formula	symmetry	theory	V 3d electron count per atom (filled states)	mean energy of the filled vanadium 3d states measured from the Fermi level [eV]	Rh 4d electron count per atom (filled states)	mean energy of the filled rhodium 4d states measured from the Fermi level [eV]	Ga 4s electron count per atom (filled states)	mean energy of the filled gallium 4s states measured from the Fermi level [eV]
GaRh₆V₅	Immm, #71	r²SCAN	3.8	-2.14	8.3	-3.29	1.2	-7.61